| formula | case | theory | remark | total ionization cross section at an incident electron energy of 70 eV [Å²] | total ionization cross section at an incident electron energy of 100 eV [Å²] | total ionization cross section at an incident electron energy of 200 eV [Å²] | total ionization cross section at an incident electron energy of 500 eV [Å²] | total ionization cross section at an incident electron energy of 1000 eV [Å²] |
|---|---|---|---|---|---|---|---|---|
| gaseous PdH | name: palladium monohydride | binary-encounter-Bethe (BEB) theory on Hartree-Fock orbitals with an ωB97M-V threshold | not checked against measurements; Hartree-Fock's electronic state may differ from DFT's | 6.22 | 6.12 | 5.07 | 3.12 | 1.94 |
| gaseous RuCl3(NH2) | name: amidotrichlororuthenium | binary-encounter-Bethe (BEB) theory on Hartree-Fock orbitals with an ωB97M-V threshold | not checked against measurements; Hartree-Fock's electronic state may differ from DFT's | 15.9 | 15.6 | 12.5 | 7.35 | 4.46 |
| gaseous WO | name: tungsten monoxide | binary-encounter-Bethe (BEB) theory on Hartree-Fock orbitals with an ωB97M-V threshold | not checked against measurements; Hartree-Fock's electronic state may differ from DFT's; a ground state's spin is unsure | 6.37 | 6.15 | 4.92 | 2.95 | 1.80 |
| gaseous MoOCl(OMe) | name: chloro(methoxo)oxomolybdenum | binary-encounter-Bethe (BEB) theory on Hartree-Fock orbitals with an ωB97M-V threshold | not checked against measurements; Hartree-Fock's electronic state may differ from DFT's | 12.3 | 12.3 | 10.2 | 6.17 | 3.79 |
| gaseous BiBr2 | name: bismuth dibromide | binary-encounter-Bethe (BEB) theory on Hartree-Fock orbitals with an ωB97M-V threshold | not checked against measurements | 12.6 | 11.6 | 8.45 | 4.64 | 2.74 |
| gaseous CH3CHF | name: 1-fluoroethyl radical | binary-encounter-Bethe (BEB) theory on Hartree-Fock orbitals with an ωB97M-V threshold | not checked against measurements | 5.78 | 5.87 | 4.94 | 3.04 | 1.88 |
| gaseous AlHCl | name: chlorohydridoaluminium | binary-encounter-Bethe (BEB) theory on Hartree-Fock orbitals with an ωB97M-V threshold | not checked against measurements | 6.95 | 6.42 | 4.73 | 2.61 | 1.55 |
| gaseous SiCpF3 | name: (cyclopentadienyl)trifluorosilane | binary-encounter-Bethe (BEB) theory on Hartree-Fock orbitals with an ωB97M-V threshold | not checked against measurements | 14.4 | 14.6 | 12.3 | 7.63 | 4.73 |
| gaseous PhOMe | name: anisole | binary-encounter-Bethe (BEB) theory on Hartree-Fock orbitals with an ωB97M-V threshold | not checked against measurements | 16.4 | 16.1 | 13.0 | 7.70 | 4.69 |
| gaseous Ni(MeCp)F | name: fluoro(methylcyclopentadienyl)nickel | binary-encounter-Bethe (BEB) theory on Hartree-Fock orbitals with an ωB97M-V threshold | not checked against measurements; its ionization threshold is unsure; Hartree-Fock's electronic state may differ from DFT's | 15.2 | 15.4 | 13.1 | 8.22 | 5.15 |
| gaseous MoPhF5 | name: pentafluoro(phenyl)molybdenum | binary-encounter-Bethe (BEB) theory on Hartree-Fock orbitals with an ωB97M-V threshold | not checked against measurements; Hartree-Fock's electronic state may differ from DFT's | 18.0 | 18.7 | 16.3 | 10.3 | 6.49 |
| gaseous TeOCl | name: chlorooxotellurium | binary-encounter-Bethe (BEB) theory on Hartree-Fock orbitals with an ωB97M-V threshold | not checked against measurements | 8.54 | 8.23 | 6.43 | 3.73 | 2.25 |
| gaseous TeH(NCO) | name: hydrido(isocyanato)tellurium | binary-encounter-Bethe (BEB) theory on Hartree-Fock orbitals with an ωB97M-V threshold | not checked against measurements | 8.97 | 8.71 | 6.92 | 4.07 | 2.47 |
| gaseous ScH(OMe)2 | name: hydridodimethoxoscandium | binary-encounter-Bethe (BEB) theory on Hartree-Fock orbitals with an ωB97M-V threshold | not checked against measurements; Hartree-Fock's electronic state may differ from DFT's | 12.4 | 12.3 | 10.1 | 6.10 | 3.74 |
| gaseous SnMe(NMe2) | name: (dimethylamido)(methyl)tin | binary-encounter-Bethe (BEB) theory on Hartree-Fock orbitals with an ωB97M-V threshold | not checked against measurements | 15.2 | 14.5 | 11.2 | 6.40 | 3.84 |
| gaseous RuI3 | name: ruthenium triiodide | binary-encounter-Bethe (BEB) theory on Hartree-Fock orbitals with an ωB97M-V threshold | not checked against measurements; Hartree-Fock's electronic state may differ from DFT's | 18.9 | 17.5 | 13.1 | 7.37 | 4.40 |
| gaseous MoSF3 | name: trifluorosulfidomolybdenum | binary-encounter-Bethe (BEB) theory on Hartree-Fock orbitals with an ωB97M-V threshold | not checked against measurements; Hartree-Fock's electronic state may differ from DFT's | 8.90 | 9.25 | 8.11 | 5.19 | 3.26 |
| gaseous Zr(CH2SiMe3)Cl3 | name: trichloro(trimethylsilylmethyl)zirconium | binary-encounter-Bethe (BEB) theory on Hartree-Fock orbitals with an ωB97M-V threshold | not checked against measurements; Hartree-Fock's electronic state may differ from DFT's | 26.6 | 25.8 | 20.2 | 11.7 | 7.02 |
| gaseous AlMe3(OMe2) | name: (dimethyl ether)trimethylaluminium | binary-encounter-Bethe (BEB) theory on Hartree-Fock orbitals with an ωB97M-V threshold | not checked against measurements | 19.7 | 19.0 | 14.9 | 8.67 | 5.24 |
| gaseous SnCl2(CO) | name: carbonyldichlorotin | binary-encounter-Bethe (BEB) theory on Hartree-Fock orbitals with an ωB97M-V threshold | not checked against measurements | 12.6 | 12.1 | 9.37 | 5.40 | 3.25 |
| gaseous In(OMe) | name: methoxoindium | binary-encounter-Bethe (BEB) theory on Hartree-Fock orbitals with an ωB97M-V threshold | not checked against measurements | 8.76 | 8.66 | 7.17 | 4.43 | 2.75 |
| gaseous ZnEt(iPr) | name: ethyl(isopropyl)zinc | binary-encounter-Bethe (BEB) theory on Hartree-Fock orbitals with an ωB97M-V threshold | not checked against measurements | 16.8 | 16.4 | 13.3 | 8.07 | 5.00 |
| gaseous Sn(NH2)4 | name: tetraamidotin | binary-encounter-Bethe (BEB) theory on Hartree-Fock orbitals with an ωB97M-V threshold | not checked against measurements | 13.9 | 13.6 | 10.8 | 6.38 | 3.87 |
| gaseous SiHBr2 | name: dibromosilyl radical | binary-encounter-Bethe (BEB) theory on Hartree-Fock orbitals with an ωB97M-V threshold | not checked against measurements | 11.3 | 10.5 | 7.76 | 4.31 | 2.55 |